H out-diffusion at the (100) face of ferromagnetic nickel, 1.8 H/nm², most stable site at depth 2.15–4.3 Å → most stable subsurface site at depth ≤ 2.15 Å, no tunneling correction by rev-vdW-DF2 + harmonic transition-state theory (remark: this method missed its lab check) -> rate constant at 200 °C expressed as log₁₀(k/s⁻¹) 7.6, rate constant at 300 °C expressed as log₁₀(k/s⁻¹) 8.5, rate constant at 400 °C expressed as log₁₀(k/s⁻¹) 9.2